formula; symmetry; case; method; result
C49 TiSi2; -; -; r²SCAN; density of states within about 0.4 eV of the Fermi level 0.265 states/eV per atom
WMoCr; P3m1; (11-20) facet, 6.5 Å slab; GGA-PBEsol; calculated band gap 0.00 eV
V12MoW; P-1; -; GGA-PBEsol; volume 13.3 Å³/atom
CsRbNa2Se2; P4mm; strontium at the sodium position, substituted fraction x = 1/8; GGA-PBEsol; substitution energy 0.15 eV